Ru (space group P63/mmc), Cu-N pair (Cu on Ru's site and interstitial N), 96-site supercell, 4.46 Å apart, sharing 1 host neighbour, N beside 6 Ru
functional: r²SCAN
remark: not checked against measurements; may not be converged with the k-mesh
binding energy (positive if they attract): 0.048 eV

Cu (space group Fm-3m), Ag_Cu–S_Cu defect pair, cell with 108 lattice sites, actual separation 3.59 Å, nominal site separation 3.57 Å, 4 mutual host neighbours
functional: RPBE on rescaled r2SCAN geometries
remark: the same calculation in r2SCAN missed its lab check on indium's pairs in Cu and Ag
binding energy (positive if they attract): 0.016 eV

Mo (space group Im-3m), substitutional-interstitial Ta-C pair (Ta on the Mo site), supercell of 108 sites, pair distance 2.22 Å, 4 shared host neighbours, C with 5 neighbouring Mo
functional: r²SCAN
remark: not checked against measurements
binding energy (positive if they attract): 0.163 eV